Within r2SCAN+SOC, n-type conduction in CuLaSi (space group No. 194) (remark: The undoped crystal's own electrons and holes change the coefficient by 10 μV/K or more up to 10²¹ per cm³ at 300 K, up to 10²¹ at 600 K and up to 10²¹ at 900 K, and the second set's often at heavier doping and lower temperature too. Those values hang on the overlap, and on giving electrons and holes the same relaxation time. r2SCAN can close a real gap. HSE06 gives these bands no gap) is found to have a thermopower at 300 K for a doping level of 1e+18 cm⁻³ of -9 μV/K and a thermopower at 300 K for a doping level of 1e+19 cm⁻³ of -9 μV/K.
AlCu$_{3}$Y$_{4}$ (space group No. 25) was studied in DFT-r2SCAN, where its V/N equals 22.5 Å3/atom.
YPtGa5 (space group P4/mmm) was studied in DFT-r2SCAN, where its Pt-site V$_{zz}$ equals 2.22 ×10²¹ V/m² and its Pt-site field-gradient asymmetry parameter equals 0.00.
ZrP2S6 (space group P42/m) was studied in r2SCAN+SOC, where its intrinsic a-axis thermopower at 900 K equals -198 μV/K.